Q: What does PBE0-D3(BJ) on r²SCAN+rVV10 geometries give for the reaction B-N + HBr → B-Br + H-N of one molecule with one B-N bond in Si28B24N54C8H10 model of amorphous SiBCN with 8 at.% hydrogen (reaction at one typical bond 1.43 Å long, with 2 N and 1 C around the attacked boron and 2 B and 1 Si around the outgoing nitrogen, whose remaining bonds lie 107° and 120° from the reacting bond) (remark: barely checked against measurements; the glass is a bond-switching model; this glass's gap and easiest reactions may be those of defects; probably about 0.2 eV too low, to judge by coupled cluster on molecules; the highest of 2 saddles; the attacked bond doesn't fully break)?
A: The transition-state energy (relative to the free gas and the empty glass) is 1.99 eV and the activation barrier (from the molecule's lowest state beside the bond) is 2.77 eV.

Q: What does PBE0-D3(BJ) on r²SCAN+rVV10 geometries give for the reaction Si-O + H2S → Si-SH + H-O of one molecule with one Si-O bond in amorphous SiO2 with one OH group to six Si (modelled as Si36O75H6) (mean over 3 typical bonds) (remark: barely checked against measurements; the glass is a bond-switching model; probably about 0.2 eV too low, to judge by coupled cluster on molecules; at some sites the attacked bond doesn't fully break)?
A: The transition-state energy (relative to the free gas and the empty glass) is 2.21 eV and the activation barrier (from the molecule's lowest state beside the bond) is 2.35 eV.

Task: estimate the r²SCAN+rVV10 result for the reaction Si-Si + HCl → Si-Cl + H-Si of one molecule with one Si-Si bond in hydrogenated amorphous silicon (a-Si:H) containing 10% hydrogen (H12Si108 supercell) (at one 2.29 Å bond selected for its low-energy transition state, attacked Si coordinated to 4 Si, leaving Si to 4 Si at 62°, 111° and 138° to that bond) (remark: barely checked against measurements; a learned potential made the glass; some cells of the glass have a lower form; probably about 0.2 eV too low, to judge by coupled cluster on molecules; the attacked bond doesn't fully break).
Answer: transition-state energy (relative to the free gas and the empty glass) -0.06 eV

Q: What does rev-vdW-DF2 on r²SCAN+rVV10 geometries give for the reaction Si-O + H2 → Si-H + H-O of one molecule with one Si-O bond in low-density amorphous SiO2 network (site selected for a low-lying product state, Si–O distance 1.64 Å, first shell of 4 O for the attacked Si and 2 Si for the leaving O, Si–O–Si = 134°) (remark: barely checked against measurements; the glass is a bond-switching model; probably about 0.2 eV too low, to judge by coupled cluster on molecules)?
A: The transition-state energy (relative to the free gas and the empty glass) is 2.33 eV and the activation barrier (from the molecule's lowest state beside the bond) is 2.42 eV.

Q: What does r²SCAN+rVV10 give for the reaction Mg-O + NH3 → Mg-NH2 + H-O of one molecule with one Mg-O bond in amorphous MgSiO3 (at one 1.97 Å bond picked for a low transition state, with the attacked Mg bonded to 4 O, and the leaving O to 1 Si and 2 Mg at angles of 91° and 141° to the bond) (remark: barely checked against measurements; a learned potential made the glass; other bonds change too; probably about 0.2 eV too low, to judge by coupled cluster on molecules; the search is unsure in glasses with a metal; the attacked bond doesn't fully break)?
A: The transition-state energy (relative to the free gas and the empty glass) is 0.52 eV and the activation barrier (from the molecule's lowest state beside the bond) is 1.50 eV.

Task: estimate the r²SCAN+rVV10 result for the reaction Si-H + HCl → Si-Cl + H2 of one molecule with one Si-H bond in amorphous hydrogenated silicon-rich nitride (SiN:H) with 13 atomic percent hydrogen (simulation cell Si52N56H16) (typical bond, 1.49 Å, Si bonded to 1 H, 1 N, 2 Si, leaving H bonded to 1 Si) (remark: barely checked against measurements; the glass is a bond-switching model; probably about 0.2 eV too low, to judge by coupled cluster on molecules).
Answer: transition-state energy (relative to the free gas and the empty glass) 1.36 eV and activation barrier (from the molecule's lowest state beside the bond) 1.46 eV

Q: What does r²SCAN+rVV10 give for the reaction Zn-O + H2 → Zn-H + H-O of one molecule with one Zn-O bond in InGaZnO4 (amorphous) (at one 2.05 Å bond chosen for a low-lying TS, where the attacked Zn has 4 O neighbors and the leaving O has 2 Ga and 2 Zn, at 99°, 113° and 126° to the bond) (remark: barely checked against measurements; a learned potential made the glass; other bonds change too; probably about 0.2 eV too low, to judge by coupled cluster on molecules; the search is unsure in glasses with a metal; reducing the cations instead may be far more favourable)?
A: The transition-state energy (relative to the free gas and the empty glass) is 0.80 eV and the activation barrier (from the molecule's lowest state beside the bond) is 0.91 eV.

Task: estimate the rev-vdW-DF2 on r²SCAN+rVV10 geometries result for the reaction In-O + NH3 → In-NH2 + H-O of one molecule with one In-O bond in In2O3 (amorphous) (one representative scissile bond (2.15 Å), attacked In centre bound to 5 O, leaving-group O bound to 4 In at 99°, 102° and 107° to the scissile bond) (remark: barely checked against measurements; a learned potential made the glass; other bonds change too; probably about 0.2 eV too low, to judge by coupled cluster on molecules; the search is unsure in glasses with a metal; the attacked bond doesn't fully break).
Answer: transition-state energy (relative to the free gas and the empty glass) 2.81 eV

Q: What does r²SCAN+rVV10 give for the reaction Si-O + HCl → Si-Cl + H-O of one molecule with one Si-O bond in amorphous SiOCN with 11% H (modelled as Si40O40N18C10H14) (at one 1.62 Å bond picked as typical, with the attacked Si bonded to 3 O and 1 N, and the leaving O to 2 Si at an angle of 120° to the bond) (remark: barely checked against measurements; the glass is a bond-switching model; probably about 0.2 eV too low, to judge by coupled cluster on molecules; the attacked bond doesn't fully break; a higher saddle may lie on the way)?
A: The transition-state energy (relative to the free gas and the empty glass) is 1.80 eV and the activation barrier (from the molecule's lowest state beside the bond) is 2.01 eV.

Task: estimate the r²SCAN+rVV10 result for the reaction Si-O + HCl → Si-Cl + H-O of one molecule with one Si-O bond in BSG (Si30B8O72, B:Si = 4:15) (for one representative 1.61 Å Si–O bond, attacked Si coordinated by 4 O, leaving O by 2 Si, Si–O–Si angle 144°) (remark: barely checked against measurements; the glass is a bond-switching model; probably about 0.2 eV too low, to judge by coupled cluster on molecules).
Answer: transition-state energy (relative to the free gas and the empty glass) 1.51 eV and activation barrier (from the molecule's lowest state beside the bond) 1.92 eV

Task: estimate the r²SCAN on r²SCAN+rVV10 geometries result for the reaction Si-H + HBr → Si-Br + H2 of one molecule with one Si-H bond in amorphous SiCN:H with a hydrogen content of 21 at.% (simulation cell Si46N32C26H28) (at one 1.49 Å bond picked for a low transition state, with the attacked Si bonded to H at 1.49, N at 1.81, C at 1.94 and C at 2.13 Å, and the leaving H to 1 Si) (remark: barely checked against measurements; the glass is a bond-switching model; this glass's gap and easiest reactions may be those of defects; probably about 0.2 eV too low, to judge by coupled cluster on molecules; the highest of 2 saddles).
Answer: transition-state energy (relative to the free gas and the empty glass) 0.45 eV and activation barrier (from the molecule's lowest state beside the bond) 0.61 eV

Q: What does PBE0-D3(BJ) on r²SCAN+rVV10 geometries give for the reaction As-Se + HF → As-F + H-Se of one molecule with one As-Se bond in As2Se3 (amorphous) (minimum from a search over such bonds) (remark: barely checked against measurements; a learned potential made the glass; probably about 0.2 eV too low, to judge by coupled cluster on molecules)?
A: The transition-state energy (relative to the free gas and the empty glass) is 0.68 eV.

Task: estimate the r²SCAN on r²SCAN+rVV10 geometries result for the reaction Al-O + HF → Al-F + H-O of one molecule with one Al-O bond in amorphous MgAl2O4 (at one 1.84 Å bond picked for a low transition state, with the attacked Al bonded to 5 O, and the leaving O to 2 Al and 1 Mg at angles of 94° and 141° to the bond) (remark: barely checked against measurements; a learned potential made the glass; probably about 0.2 eV too low, to judge by coupled cluster on molecules; the search is unsure in glasses with a metal; the attacked bond doesn't fully break).
Answer: transition-state energy (relative to the free gas and the empty glass) -0.11 eV and activation barrier (from the molecule's lowest state beside the bond) 0.26 eV

Q: What does r²SCAN on r²SCAN+rVV10 geometries give for the reaction Sn-O + H2 → Sn-H + H-O of one molecule with one Sn-O bond in ZnSnO3 (amorphous) (mean of representative bonds, n = 2) (remark: barely checked against measurements; a learned potential made the glass; probably about 0.2 eV too low, to judge by coupled cluster on molecules; the search is unsure in glasses with a metal; reducing the cations instead may be far more favourable; many such bonds gave no path; the molecule may have easier ways to react; at some sites the attacked bond doesn't fully break)?
A: The transition-state energy (relative to the free gas and the empty glass) is 1.95 eV.

Task: estimate the r²SCAN+rVV10 result for the reaction Si-C + CH3OH → Si-OCH3 + H-C of one molecule with one Si-C bond in organosilicate glass (SiCOH) with 25% of its bridges as Si-CH2-Si (Si32C16O48H32 model) (for one 1.84 Å Si–C bond selected for low product energy, attacked Si coordinated by 3 O and 1 C, leaving C by 2 H and 2 Si, at 106°, 111° and 117° to the breaking bond) (remark: barely checked against measurements; the glass is a bond-switching model; probably about 0.2 eV too low, to judge by coupled cluster on molecules).
Answer: transition-state energy (relative to the free gas and the empty glass) 1.60 eV and activation barrier (from the molecule's lowest state beside the bond) 2.28 eV

Q: What does rev-vdW-DF2 on r²SCAN+rVV10 geometries give for the reaction Ti-O + H2 → Ti-H + H-O of one molecule with one Ti-O bond in SrTiO3 (amorphous) (minimum from a search over such bonds) (remark: barely checked against measurements; a learned potential made the glass; probably about 0.2 eV too low, to judge by coupled cluster on molecules; the search is unsure in glasses with a metal; reducing the cations instead may be far more favourable; the attacked bond doesn't fully break)?
A: The transition-state energy (relative to the free gas and the empty glass) is 0.85 eV.

Task: estimate the r²SCAN+rVV10 result for the reaction N-H* + Mn(EtCp)2 → N-Mn(EtCp)* + EtCpH (first ligand exchange) on β-Si3N4(0001) with 6.0 NH2 and 6.0 NH per nm² (1.50 nm² cell) (remark: this method missed its lab check on barriers; a higher saddle may lie on the way; a spin crossing wasn't calculated; the gas's spin state is unsure).
Answer: transition-state energy (relative to the separated reactants) 0.32 eV

Task: estimate the r²SCAN+rVV10 result for the reaction Zn-O + HF → Zn-F + H-O of one molecule with one Zn-O bond in Zn2SiO4 (amorphous) (at one representative 2.05 Å Zn–O bond, attacked Zn coordinated by 4 O, leaving O by 1 Si and 2 Zn at 104° and 116° to that bond) (remark: barely checked against measurements; a learned potential made the glass; other bonds change too; probably about 0.2 eV too low, to judge by coupled cluster on molecules; the search is unsure in glasses with a metal).
Answer: transition-state energy (relative to the free gas and the empty glass) 0.76 eV and activation barrier (from the molecule's lowest state beside the bond) 1.12 eV

Q: What does rev-vdW-DF2 on r²SCAN+rVV10 geometries give for the reaction B-N + H2 → B-H + H-N of one molecule with one B-N bond in non-crystalline sp² BN (single reaction site chosen for low ETS and low E_product, 1.51 Å bond, first shell of attacked B: 3 N, of leaving N: 3 B, θ at N = 105° and 135° relative to the bond) (remark: barely checked against measurements; the glass is a bond-switching model; probably about 0.2 eV too low, to judge by coupled cluster on molecules)?
A: The transition-state energy (relative to the free gas and the empty glass) is 1.04 eV and the activation barrier (from the molecule's lowest state beside the bond) is 0.91 eV.

Q: What does r²SCAN+rVV10 give for the reaction Si-O + NH3 → Si-NH2 + H-O of one molecule with one Si-O bond in ZrSiO4 (amorphous) (mean of representative bonds, n = 3) (remark: barely checked against measurements; a learned potential made the glass; probably about 0.2 eV too low, to judge by coupled cluster on molecules; the search is unsure in glasses with a metal; at some sites a higher saddle may lie on the way)?
A: The transition-state energy (relative to the free gas and the empty glass) is 2.06 eV.

Q: What does r²SCAN on r²SCAN+rVV10 geometries give for the reaction Si-CH3 + H2S → Si-SH + CH4 of one molecule with one Si-CH3 bond in low-k organosilicate glass (SiCOH) with a 1:1 CH3:Si ratio (Si22C22O33H66 supercell) (one bond selected for low ETS, r = 1.85 Å, θ(Si–C–X) = 111°/111°/113°, nearest neighbors of attacked Si: 2 O and 2 C, of leaving C: 3 H and 1 Si) (remark: barely checked against measurements; the glass is a bond-switching model; probably about 0.2 eV too low, to judge by coupled cluster on molecules)?
A: The transition-state energy (relative to the free gas and the empty glass) is 2.12 eV and the activation barrier (from the molecule's lowest state beside the bond) is 2.19 eV.

Q: What does r²SCAN+rVV10 give for the reaction Hf-O + NH3 → Hf-NH2 + H-O of one molecule with one Hf-O bond in La2Hf2O7 (amorphous) (at one typical bond) (remark: barely checked against measurements; a learned potential made the glass; probably about 0.2 eV too low, to judge by coupled cluster on molecules; the search is unsure in glasses with a metal; the attacked bond doesn't fully break)?
A: The transition-state energy (relative to the free gas and the empty glass) is 2.18 eV.

Task: estimate the r²SCAN+rVV10 result for the reaction NH3(g) + C2H5* → NH2* + C2H6(g) (exchange with a surface group; the molecule's H atom bonds to the surface group's C atom, and the rest of the molecule stays on the surface) at a surface Ga atom on GaN (11-20) surface, otherwise clean (adjacent N-H group, surface supercell of 1.14 nm²) (remark: not checked against measurements; the barrier may be largely the molecule's release from another site).
Answer: transition-state energy (relative to the separated reactants) 0.04 eV and reverse barrier (from the adsorbed products) 0.26 eV

Q: What does rev-vdW-DF2 on r²SCAN+rVV10 geometries give for the reaction S-S + HBr → S-Br + H-S of one molecule with one S-S bond in GeS2 (amorphous) (mean of representative bonds, n = 3) (remark: barely checked against measurements; a learned potential made the glass; probably about 0.2 eV too low, to judge by coupled cluster on molecules; many such bonds gave no path; at some sites a higher saddle may lie on the way)?
A: The transition-state energy (relative to the free gas and the empty glass) is 1.00 eV and the activation barrier (from the molecule's lowest state beside the bond) is 1.35 eV.